| compound | space group | system | method | remark | result |
|---|---|---|---|---|---|
| ordered CoIn₀.₂Al₀.₈ | P4/mmm | - | HISS | - | density of states within about 0.2 eV of the Fermi level 0.231 states/eV per atom |
| Au₂Zr | - | (110)-cut slab, around 10 angstroms thick, outermost gold swapped out for silver | DFT-r2SCAN | - | density of states within about 0.2 eV of the Fermi level 0.634 states/eV per atom |
| GeNi(10-10) | P6/mmm | 14.3 Å slab | DFT (LDA) | - | density of states within about 0.2 eV of the Fermi level 0.647 states/eV per atom |
| GePd₅(110) | C2/m | 13.3 Å slab | HISS | - | density of states within about 0.2 eV of the Fermi level 0.317 states/eV per atom |
| Ag₄Au₃(010) | Immm | 6.1 Å slab | DFT-r2SCAN | doubtful | density of states within about 0.2 eV of the Fermi level 0.339 states/eV per atom |
| La5PSe4 | I4/mmm | (100) surface, 8.5 Å film | DFT-PBEsol | - | density of states within about 0.2 eV of the Fermi level 0.657 states/eV per atom |
| Zr2AlC | R-3m | (11-20) surface, 9.9 Å film | DFT-PBEsol | - | density of states within about 0.2 eV of the Fermi level 0.691 states/eV per atom |
| CoRh(101) | I4₁/amd | 13.0 Å slab | HSE12s | - | density of states within about 0.2 eV of the Fermi level 0.360 states/eV per atom; spin polarisation near the Fermi level -30.17 %; largest spin moment on one atom 2.637 μB |
| Ag₂GaZn₈(100) | C2/m | 13.4 Å slab | HSE12 | - | density of states within about 0.2 eV of the Fermi level 0.238 states/eV per atom |
| CrMnSe₄ | P2/m | - | rVV10 | - | density of states within about 0.2 eV of the Fermi level 0.385 states/eV per atom; spin polarisation near the Fermi level 62.89 %; shear modulus (Hill average) 21.11 GPa; Young's modulus (Hill average) 54.86 GPa; largest spin moment on one atom 3.035 μB; Poisson's ratio (Hill average) 0.300 |
| Cu₃RuY₄(110) | P4/mmm | 7.2 Å slab | r2SCAN+SOC | - | density of states within about 0.2 eV of the Fermi level 0.766 states/eV per atom |
| CeRuSn(001) | C2/m | 9.6 Å slab | DFT-PBEsol | doubtful: the average over energy may be far from the value at the Fermi level itself, and can even change the other way | density of states within about 0.2 eV of the Fermi level 1.067 states/eV per atom |
| Rh₈V(110) | I4/mmm | 11.3 Å slab | HSEsol | - | density of states within about 0.2 eV of the Fermi level 0.899 states/eV per atom |
| MgSc2Zn | P4/mmm | - | DFT-PBEsol | - | density of states within about 0.2 eV of the Fermi level 1.013 states/eV per atom; shear modulus (Hill average) 32.33 GPa; Young's modulus (Hill average) 82.40 GPa; elastic constant C11 96.32 GPa; elastic constant C12 39.61 GPa; elastic constant C13 53.85 GPa |
| GaSc₂Te(010) | Cmcm | 11.0 Å slab | DFT-r2SCAN | - | density of states within about 0.2 eV of the Fermi level 0.768 states/eV per atom |
| NbPt3Al2 | P4/mmm | - | OFR2 | - | density of states within about 0.2 eV of the Fermi level 0.505 states/eV per atom |